crystal, symmetry, case, theory, remark, maximum zone-center phonon frequency (no LO-TO splitting) [cm^-1]
AsGa6N5, #157, -, GAM, without LO-TO splitting, 584
CSi5, #187, -1% uniaxial deformation along [1-100], DFT (PBEsol), without LO-TO splitting, 719
AgAl2LiS4, #82, -, r2SCAN meta-GGA, without LO-TO splitting, 441
BeCdSe2, #8, biaxially strained by -0.75% in the (010) plane, DFT (PBEsol), without LO-TO splitting, 510
W2CSi, Imm2, -, DFT (PBEsol), without LO-TO splitting, 520
PtS, #131, +0.75% [110]/[001] shear strain, PET-MAD-S 1.6 (machine-learned potential), without LO-TO splitting, 477
InZnZr6, #200, -, SevenNet-l3i5 (machine-learned potential), without LO-TO splitting, 167
TiMo3S4Te4, P3m1, +1% uniaxial strain along [11-20], r²SCAN+D3(BJ), without LO-TO splitting, 429
GeO8PbSi2, #71, -, r2SCAN meta-GGA, without LO-TO splitting, 882
MnPtNi4, Cmmm, +0.75% uniaxial strain along [100], DFT (PBEsol), without LO-TO splitting, 268
In2La3, #71, "(010) biaxial strain, ε_∥ = -3.6%, ε_⊥ = 0", PET-OMAD-S (machine-learned potential), without LO-TO splitting, 172
PtS2Se2Sn, #187, -, DFT-LDA, without LO-TO splitting, 289